First-principles data

According to r2SCAN, CdSc5Zn4 [P4/mmm] has a nearest neighbours (Sc–Zn) of 2.88 Å and a nearest neighbours (Sc–Cd) of 3.05 Å.
According to r2SCAN+rVV10, Ba2CdCeS5 [Cmc21] has a nearest neighbours (Cd–S) of 2.45 Å, a nearest neighbours (Ce–S) of 2.65 Å and a nearest neighbours (Ba–S) of 3.08 Å.
At the r2SCAN+rVV10 level, MnSe6Sn2Tl3 [C2/m] shows a nearest neighbours (Mn–Se) of 2.70 Å, a nearest neighbours (Sn–Se) of 2.77 Å and a nearest neighbours (Tl–Se) of 3.22 Å.
At the r2SCAN level, CuLa3Pt [C2/m] shows a nearest neighbours (Cu–Cu) of 2.50 Å, a nearest neighbours (La–Pt) of 2.91 Å and a nearest neighbours (La–Cu) of 2.95 Å.
According to r2SCAN, Au3MnZn4 [I4/mmm] has a nearest neighbours (Au–Zn) of 2.65 Å and a nearest neighbours (Mn–Zn) of 2.71 Å.
At the r2SCAN+rVV10 level, Br4HgZn [I41/a] shows a nearest neighbours (Zn–Br) of 2.42 Å and a nearest neighbours (Hg–Br) of 2.64 Å.
At the r2SCAN level, CaPtYZn [Amm2] shows a nearest neighbours (Pt–Zn) of 2.65 Å, a nearest neighbours (Y–Pt) of 2.97 Å and a nearest neighbours (Ca–Zn) of 3.02 Å.
At the r2SCAN+U level, Fe4O7Rb2 [P-31m] shows a nearest neighbours (Fe–O) of 1.89 Å and a nearest neighbours (Rb–O) of 2.93 Å.
According to r2SCAN, La5NiGe3 [P63/mcm] has a nearest neighbours (La–Ni) of 2.86 Å and a nearest neighbours (La–Ge) of 3.16 Å.
At the r2SCAN level, Au4Mn [I4/mmm] shows a nearest neighbours (Mn–Au) of 2.76 Å and a nearest neighbours (Au–Au) of 2.89 Å.
According to r2SCAN, OPd2Sr6 [P21/c] has a nearest neighbours (Sr–O) of 2.57 Å and a nearest neighbours (Sr–Pd) of 3.05 Å.
According to r2SCAN+rVV10, MnTa2Se6 [C2/m] has a nearest neighbours (Mn–Se) of 2.50 Å and a nearest neighbours (Ta–Se) of 2.58 Å.